DFT (r2SCAN) run on a-Ga-Zn-O (cation ratio Ga:Zn = 2:1), O atom (bonded to 1 Ga and 2 Zn; to 2 Ga and 2 Zn without the defect; 2.51 Å from the defect) at an O vacancy with one H 3.0 Å away (charge -1; as H on metal; the missing O was bonded to 2 Ga and 2 Zn; the metals nearest to the vacant site are Ga at 1.1 Å, Ga at 1.7 Å, Zn at 2.5 Å, Ga at 3.2 Å and Zn at 3.4 Å) (remark: not checked against measurements; a learned potential made the glass; metals trap two of the electrons; includes a lasting rearrangement of the glass; without the cell's charged background, about 0.2 eV higher per unit of positive charge; with the core hole its sign may differ) finished: initial-state O 1s binding-energy shift (relative to its element's mean in the defect-free film) = -0.67 eV, initial-state O 1s binding-energy shift (relative to the same atom without the defect) = -0.73 eV
r²SCAN on HSE06 geometries run on wurtzite GaN in P6_3mc, hexagonal, N_i–Mn_Ga center, charge -1, spin 2, about Cs symmetry, nucleus: Ga with 4 N at 1.91 to 1.97 Å, 3.26 Å from the atom with the most spin finished: quadrupole coupling eQVzz/h of ⁶⁹Ga = -14.1 MHz, net spin on the atom (in its Voronoi cell) = 0.008 electrons